First-principles data

| crystal | symmetry | functional | remark | ΔH_mix relative to BaMgTe₂ (R3m) and BaMgSe₂ (R3m) [meV per atom] |
|---|---|---|---|---|
| ordered BaMgTe₀.₅Se₁.₅ | Pm | HSE06 | doubtful: it includes the strain energy of another functional's geometry | 9.501 |